{"formula": "TiAl2", "sg": "I41/amd", "case": "Sb substituting for Ti, 1 in 8", "xc": "DFT-LDA", "density of states within about 0.4 eV of the Fermi level [states/eV per atom]": 0.540}
{"formula": "CoSi (cobalt monosilicide)", "sg": "P21/c", "case": "substitutional Ir on the Co site, 1 in 16", "xc": "BEEF-vdW", "density of states within about 0.4 eV of the Fermi level [states/eV per atom]": 0.247}